Simulation summary

As monovacancy near the interface of Al₂O₃-capped, In-terminated InAs(001), d = 2.0 Å from interface 1 on the InAs side, upper InAs (001) face with cation termination contacting Al₂O₃, 4×In coordination; DFT-r2SCAN (remark: one site in one model; one charge is only metastable; includes a wider rearrangement of the stack; the defect moves or rebonds away from this site; not converged with the cell's size; the same calculation in HSE06 missed its lab check); defect transition level (-1/-3) above EV of InAs 1.24 eV
As monovacancy near the interface of HfO₂-capped, In-terminated InAs(001), d = 8.1 Å from interface 1 on the InAs side, upper InAs (001) face with cation termination contacting HfO₂, 4×In coordination; HISS (remark: one site in one model; a metastable level in HSE06; the same calculation in HSE06 missed its lab check); defect transition level (+3/+2) above EV of InAs 0.50 eV; defect transition level (+2/+1) above EV of InAs 0.02 eV